DFT results

According to r2SCAN+D4, La5Au2Bi3Sb2 in I4/mmm has a ρ_calc of 8.46 g/cm³, a formation energy with respect to competing phases of 95 meV atom⁻¹ and a density of states at the Fermi level of 0.31 per eV per atom.

According to RPBE, a (10-1) slab of LiMgMnIn13GaAs16 in P1 (remark: relaxed again to a volume 8% larger than its try's) has a RPBE adsorption energy of H of -0.36 eV.

At the r2SCAN+U level, Ni3GeV4O16 in P2/m shows a mean atomic volume of 11.3 A^3/atom.

At the r²SCAN level, CsTi6Ru8Os8Al8As2 in P4/mmm shows a ρ_calc of 10.02 g/cm³, a formation energy with respect to competing phases of 45 meV atom⁻¹ and a density of states at the Fermi level of 0.55 per eV per atom.

At the r²SCAN level, MgIn14TcO24 in P1 shows a mean atomic volume of 12.8 A^3/atom.

At the r2SCAN+rVV10 level, SrMgIr in P4/nmm shows a compression modulus of 59 GPa.

At the r²SCAN level, Ir2TaMo3N3 in P63mc shows a calculated band gap of 0.00 eV.

According to r2SCAN+rVV10, SrTh2SiBi2 in P-3m1 has a net magnetization of 0.00 μB per atom.

According to band alignment in G0W0 (on r2SCAN's bands), the (001) surface of HgF2·H2O in P21/m has a quasiparticle ionisation energy (IE) from G_0W_0 of 9.91 eV and a G0W0 electron affinity of the most stable surface of 5.28 eV.

According to r²SCAN, Ca7Mn16ZnAs16 in P3m1 has a net magnetization of 0.00 μB per atom.

At the DD-r2SCANH with spin-orbit coupling level, ScTaO4 in I41md shows an excess of the smallest direct bandgap over the fundamental bandgap at the DD-r2SCANH level of 0.30 eV.

At the r²SCAN level, CaFe2O4-type monocalcium gallate shows a ρ_calc of 5.63 g/cm³, a formation energy with respect to competing phases of 8 meV atom⁻¹ and a cohesion energy of 5.18 eV per atom.

At the DD-RSH-CAM with spin-orbit coupling level, actinium(III) iodide in P6_3/mmc shows a calculated difference between the lowest direct and fundamental band gaps (E_dir − Eg) in DD-RSH-CAM of 0.00 eV.

At the r²SCAN level, CuPd2Te2 in C2 shows a net magnetization of 0.00 μB per atom.

According to r²SCAN, MgCoFeO4 in Imma has a heat of formation of -1.93 eV per atom.

According to HSE06, TlBa15W7TcO40 in Cm has a bandgap calculated with spin–orbit coupling (SOC) of 2.17 eV, a ρ_calc of 7.22 g/cm³ and a formation energy with respect to competing phases of 18 meV atom⁻¹.